Crystal & Space group & Functional & Reflectance (450 nm) [%] & Reflectance (550 nm) [%] & Reflectance (633 nm) [%] & Reflectance (650 nm) [%] \\
\hline
La₂MnAgN & P4/mmm & r²SCAN & 40 & 46 & 48 & 46 \\
Ca4Ag3In & Pmm2 & r²SCAN & 61 & 68 & 68 & 69 \\
La₂AgZn₃Sn₄ & P4̄m2 & r²SCAN & 59 & 59 & 58 & 59 \\
NiPt3Si4 & P21/m & r²SCAN & 45 & 43 & 42 & 42 \\
ThCr2Si2-type SrPd₂Sb₂ & - & r²SCAN & 46 & 44 & 47 & 47 \\
Ba₂AgSn & P2₁/m & r²SCAN & 41 & 42 & 41 & 41 \\
MgAu2Zn3 & Immm & r²SCAN & 70 & 75 & 71 & 71 \\
TiCrMn₂ & Fm3̄m & r²SCAN & 46 & 50 & 62 & 61 \\
Ca₃Mg₄Rh₄ & Immm & r²SCAN & 54 & 53 & 56 & 57 \\
CaZn₃Si & Imma & r²SCAN & 57 & 51 & 48 & 48 \\
CaCu2Al2 & P4/nmm & r²SCAN & 65 & 71 & 75 & 74 \\
Ti₂Pd₉Te & P4/mmm & r²SCAN & 58 & 63 & 62 & 61 \\